{"formula": "TiCdCu₂S₄", "sg": "I-42m", "xc": "PBEsol", "incompressibility [GPa]": 83}
{"formula": "SnHfMg₂O₆", "sg": "R3", "xc": "PBEsol", "incompressibility [GPa]": 170}
{"formula": "SnHfW₂S₈", "sg": "C2/m", "xc": "PET-OMAD-S (machine-learned potential)", "incompressibility [GPa]": 38}
{"formula": "NbAl₅C₆", "sg": "C2/m", "xc": "MACE-MPA-0 (machine-learned potential)", "incompressibility [GPa]": 173}
{"formula": "ScLu₃S₄", "sg": "Pm-3m", "xc": "MACE-MPA-0 (machine-learned potential)", "incompressibility [GPa]": 104}
{"formula": "Sc2AlInO6", "sg": "R3", "xc": "MACE-MPA-0 (machine-learned potential)", "incompressibility [GPa]": 168}
{"formula": "Pt₃SnS₄Se₄", "sg": "P2/m", "xc": "rVV10", "incompressibility [GPa]": 47}
{"formula": "In₃AgNa₂S₆", "sg": "C2/m", "xc": "PBEsol", "incompressibility [GPa]": 60}
{"formula": "VNbO₅", "sg": "Pmn2₁", "xc": "PET-MAD-S 1.6+D3(BJ) (machine-learned potential)", "incompressibility [GPa]": 116}
{"formula": "Ni₃Pd₂", "sg": "C2/m", "xc": "MEAM (force field)", "incompressibility [GPa]": 187}
{"formula": "AlScYN₃", "sg": "Pmmm", "xc": "PBE", "incompressibility [GPa]": 184}
{"formula": "MgCdZn2SeTe3", "sg": "Pm", "xc": "PET-OMAD-S+D3(BJ) (machine-learned potential)", "incompressibility [GPa]": 50}